Calculated properties

We ran HSE on K₂NaAsBr₂Cl₄ (I4/mmm, #139) and found that its calculated direct gap Eg,dir is 3.875 eV.
We ran HSE on SnSi2Ge3 (Cm) (-2% biaxial strain in the (001) plane) and found that its calculated direct gap Eg,dir is 1.132 eV, its total energy per atom referenced to zero strain is 9.427 meV/atom and its ⟨σ∥⟩ (tension positive) is -3.282 GPa.
When SrLa₂S₂F₄ (I4/mmm, #139) ((001)-plane biaxial strain: -0.5%) is calculated with r²SCAN, the calculated direct gap Eg,dir is 2.202 eV.
We ran HSE on CuAlS2 (P-4m2) and found that its calculated direct gap Eg,dir is 2.790 eV. When CuAlS2 (chalcopyrite, I-42d) is measured, the band gap is 3.5 eV.